First-principles data

compound, case, functional, remark, result
ZB gallium(III) arsenide, "Ge interstitial migration, path: the lowest for long-range travel, charge 0", r2SCAN meta-GGA, this method missed its lab check, migration energy Em at ΔV/V0 = -1.5% (hydrostatic) 0.754 eV; migration energy Em at ΔV/V0 = +1.5% (hydrostatic) 0.805 eV; diffusion barrier with +2% equibiaxial strain applied in the (001) plane (most favourable orientation) 0.955 eV; lowest migration barrier over all orientations with uniaxial stress along [110] giving -1% strain 0.852 eV; lowest migration barrier over all orientations with uniaxial stress along [110] giving +1% strain 0.851 eV
hexagonal germanium oxide, "Sn interstitial migration, path: the lowest for long-range travel along one line, charge +2", r2SCAN meta-GGA, not checked against measurements, "migration energy Em at ΔV/V0 = -1.5% (hydrostatic) 0.188 eV; migration energy Em at ΔV/V0 = +1.5% (hydrostatic) 0.195 eV; migration barrier Em (ε_biaxial = -2%, (001) plane) 0.187 eV; migration barrier Em (ε_biaxial = +2%, (001) plane) 0.196 eV; lowest migration barrier over all orientations with uniaxial stress along [100] giving -1% strain 0.227 eV; lowest migration barrier over all orientations with uniaxial stress along [100] giving +1% strain 0.161 eV"